| Formula | System | Functional | Remark | Isotropic P-31 hyperfine coupling of the atom with the most spin (charge state +1) [MHz] |
|---|---|---|---|---|
| substitutional P on the Si site with added H near the Al2O3/Si(001) interface | at a depth of 3.2 Å in Si, measured from interface 1 between its upper (001) face and Al2O3 | HSE06 hybrid DFT | one site in one model; this method missed its lab check | 464.6 |